Zr6FeTe2 (P-62m) by DFT-PBEsol => N(E) within ~0.2 eV of EF 0.828 states/eV per atom
IrHf2TaO8 (Cmm2) by DFT (LDA) => mean atomic volume 11.6 Å^3/atom
VTe2, two-dimensional structure, ε_biax = +3% in plane by DFT (LDA) => electron spin polarization in an energy window around EF -14.90 %, maximum site-projected spin moment 0.324 μB, mean in-plane stress (σxx + σyy)/2 (negative in compression) 2.167 N/m
KSbO2S (P4mm), shear strain of +6.75% between the [001] and [110] directions by MACE-MPA-0 (machine-learned potential) => strain energy Es 6.548 meV per atom, shear stress 1.589 GPa
CdI2, two-dimensional structure by DFT (r2SCAN) (remark: without LO-TO splitting) => highest optical phonon frequency at Γ 146 cm^-1
RbW2O6 (Fm-3m), -3% isotropic strain within the (001) plane by DFT-PBEsol => density 8.216 g/cc, nearest-neighbor distance averaged over all atoms 1.986 Å, d_min(O–first shell) 1.882 Å, d_max from O to its first coordination shell 1.958 Å, out-of-plane strain normal to (001) 0.915 %
NaInSnO4 (Pmc21) by DFT (r2SCAN) => average electron effective mass 0.27 m0
BiTaN2Cl2 (Cmmm) by SevenNet-l3i5 (machine-learned potential) => VRH shear modulus G 40.89 GPa, VRH Young's modulus 109.2 GPa